Simulation summary

monoclinic ZrO2 in P21/c, F on O's site next to a vacancy of O, charge 0, spin 1/2, on the O site with 4 Zr at a mean 2.21 Å and the O site with 3 Zr at a mean 2.09 Å, about C1 symmetry, nucleus: Zr with 6 O at 2.09 to 2.26 Å, 3.34 Å from the atom with the most spin / DD-PBE0 on HSE06 geometries (remark: hardly checked against measurements for such a metal; the orbital term is left out, and may be large; the isotropic part lacks core polarization) / axial hyperfine parameter b of ⁹¹Zr (defined by A∥ = a + 2b) -6.45 MHz